Calculated properties

Formula  Space group  Functional  Direction-averaged plasma frequency [eV]
AgHg3  P-6m2  r²SCAN, from the Fermi surface  6.46